Calculated properties

* the gas-phase ligand exchange Hf(N(CH3)2)3Cp + Al(CH3)3 → Hf(N(CH3)2)2(CH3)Cp + Al(N(CH3)2)(CH3)2: transition-state theory with Eckart tunneling on r2SCAN-D4//ωB97X-D3(BJ) (remark: not checked against measurements; part of the path wasn't followed, so the barrier may be higher; overstated, as the saddle lies below the reactants) log10 k_HPL at 100 °C (k in cm³/molecule/s) -15.3, log10 k_HPL at 200 °C (k in cm³/molecule/s) -15.5, log10 k_HPL at 300 °C (k in cm³/molecule/s) -15.5, log10 k_HPL at 400 °C (k in cm³/molecule/s) -15.5